| Crystal | Space group | System | Functional | Remark | Result |
|---|---|---|---|---|---|
| monoclinic HfO2, space group P21/c, with Y on 12.5% and W on 6.25% of cation sites | - | σ = 0, single SQS configuration, Hf26Y4W2O64 | r2SCAN+rVV10 | not checked against measurements | shortest lattice parameter of the pseudocubic cell 5.120 Å; bpc (apc ≤ bpc ≤ cpc) 5.209 Å; longest pseudocubic axis 5.272 Å |
| V_O in amorphous In-Zn-O (In:Zn = 2:1 at. ratio) | - | 23 sampled electron trap sites, EF at the CBM | DD-PBE0 | a learned potential made the glass; not checked against measurements | fraction of sites with stable charge state 0 30 % |
| In-doped antipolar orthorhombic Pbca HfO2 with 6.25% In on the cation sites and 1.56% charge-compensating O vacancies on the O sites | - | Hf30In2O63 SQS supercell, one configuration, matched to the polar phase's (001) plane at +2% biaxial strain, own lowest-energy orientation | GGA-PBEsol | not checked against measurements | shortest lattice parameter of the pseudocubic cell 4.929 Å; bpc (apc ≤ bpc ≤ cpc) 5.129 Å; longest pseudocubic axis 5.335 Å |
| baddeleyite-type hafnium oxide | - | Y substitutional on Hf next to a Zr substitutional on Hf (Y_{Hf}–Zr_{Hf}), charge 0, spin 1/2, about C1 symmetry, nucleus: O with 1 Zr at 1.99 Å, 1 Hf at 2.10 Å and 1 Y at 2.16 Å, 2.9 Å from the atom with the most spin | HSE | - | net p-electron spin within the atom's projector augmented-wave sphere 0.021 electrons |
| pseudomorphic Al on bare cubic TaN(100) | - | - | rev-vdW-DF2 | the same calculation in r2SCAN+rVV10 missed its lab check on wetting; depends on the slab's thickness, as the crystal is unstable; includes a change of the substrate itself; a soft, vacancy-free slab, unlike the real crystal | energy per atom to add ML 2, referenced to strain-free bulk metal 0.09 eV; Δγ for the first monolayer, bulk-metal reference 0.03 J/m^2 |
| Rh | Fm-3m | cleavage through a sheet of interstitial O in the (111) plane, 4.0 O per nm² or 1 per 4 primitive cells of the plane, neutral cell, cut between atomic planes 2.19 Å apart | r²SCAN | r2SCAN probably overstates the clean faces' magnetism | maximum local magnetic moment at a rigid opening of 1.4 Å 0.60 μ_B; maximum local magnetic moment at a rigid opening of 2.2 Å 0.65 μ_B; largest local moment μ_max in the unrelaxed, widely separated halves 0.66 μ_B |
| bare tetragonal SrTiO3(001), TiO2-ended | - | ordered monolayer of the thiol C8H18S (R-SH → RS* + H*, R = octyl, H* on a surface anion), molecules packed at 4.95 per nm², 3 to a cell | BEEF-vdW on rev-vdW-DF2 geometries | this kind of calculation missed its lab check; such changes were mostly too negative; protons moved, so the layer isn't quite the equation's product | change in work function after coating, taken as the vacuum-level step with band bending neglected -0.21 eV |
| the transition state of the gas-phase protolysis WH2Cp2 + CH3CH(CH3)OH → WH(CH3CH(CH3)O)Cp2 + H2 | - | singlet path | ωB97X-D3(BJ) | - | imag. freq. (abs. value) 1338 cm⁻¹; W–H bond length (additional bond between the reactants) 2.41 Å; Mayer bond order for the additional inter-reactant W-H bond 0.13; Hirshfeld partial charge summed over the first reactant's atoms 0.27 e |
| (2×1) reconstruction of clean Si(001) | - | band of the antisymmetric Ge-H stretch of GeH2 bonded to Ge (mixed with the antisymmetric Ge-H stretch of GeH2 bonded to two Ge; one mode per cell) at the reacting site after the step Ge2H6(g) → Ge2H5* + H* (at the two atoms of one dimer (bare Ge and bare Ge)), lateral cell size 2.4 nm² | rev-vdW-DF2 | the product may have lower forms | average length of the stretching bonds 1.545 Å |
| CH3* on Ru(0001) with C5H5 preadsorbed at 1.3 nm⁻² | - | simulation cell of 1.59 nm² in the surface plane | rev-vdW-DF2 | this method missed its lab check on clean surfaces | ΔE_ads (negative for stable adsorption) -2.39 eV |
| diamond-cubic germanium | Fd-3m, cubic | Bi at a substitutional site next to P at a substitutional site (Bi_{Ge}–P_{Ge}), at the measured lattice, charge 0, atom: P with 3 Ge at 2.36 Å, part of the defect | PBEsol ΔSCF on r2SCAN geometries | such values missed their lab check, which had only other elements; one k-point can split like atoms by about 0.3 eV; less sure, as charge may have moved towards the hole | P 2p binding energy minus that of phosphorus substituting for germanium in charge state +1 -1.18 eV |
| a-Si:H with 10 at.% H (H12Si108 model) | - | reaction Si-Si + H2S → Si-SH + H-Si of one molecule with one Si-Si bond, arithmetic mean across 3 typical bonds | r2SCAN on r2SCAN+rVV10 geometries | barely checked against measurements; a learned potential made the glass; probably about 0.2 eV too low, to judge by coupled cluster on molecules; many such bonds gave no path; at some sites the attacked bond doesn't fully break; at some sites it includes the molecule's move from another atom, where it may react more easily | activation energy relative to the molecule's lowest-energy state next to the bond 1.04 eV |
| the reactant complex of the gas-phase abstraction Ir(Me-amd)(CO)2 + O → Ir(CH3NC(CH3)NCH2)(CO)2 + OH | - | triplet; Me-amd: N,N'-dimethylacetamidinate | ωB97M-V//ωB97X-D3(BJ) | not checked against measurements | ΔH_298 with respect to the isolated reactants -113.4 kJ/mol |
| monoclinic (P21/c) Hf0.5Zr0.5O2 with Gd on 6.25% of the cation sites and compensating vacancies on 1.56% of the O sites | - | clamped to the polar phase's (001) plane at +2% biaxial strain, in its own lowest orientation, one quasi-random Hf15Zr15Gd2O63 cell | r2SCAN+rVV10 | - | average Bader charge per O atom -1.35 e |
| gas-phase reaction HfCp2Cl2 + Si(NH2)4 → Hf(NHSi(NH2)3)Cp2Cl + HCl | - | second reactant: a molecular model of an amino group; surface modeled: silicon nitride | r2SCAN-D4 on a saddle from the learned potential OrbMol-v2 | not checked against measurements; DFT didn't confirm this saddle | singlet TS electronic energy with respect to the isolated reactants 36.8 kJ/mol |
| Al(N(CH3)2)2(Me-amd) adsorbed on Al-terminated Ni2Al3(10-11) | - | Me-amd: N,N'-dimethylacetamidinate | rev-vdW-DF2 | - | shortest adsorbate-surface Al-Al bond length 2.56 Å; closest N(ads)–Al(surf) contact 2.00 Å; closest C(ads)–Al(surf) contact 2.10 Å; longest Al-N bond length in the adsorbate 2.04 Å; longest C-N bond length in the adsorbate 1.52 Å; C–C bond length in the adsorbate 1.53 Å |